Simulation summary

Crystal, Case, Theory, Remark, Energy relative to AbC AbbA stacking [meV per unit cell]
a bilayer of GaSe-type GaInS2 (S-Ga-In-S from the bottom) on SnS2 midway between AbC AbbA and AbC BccB stacking, "sites lettered from the bottom, anions in capitals, strained to a common lattice", rev-vdW-DF2 in Quantum ESPRESSO on VASP's geometries, not checked against measurements, 19.26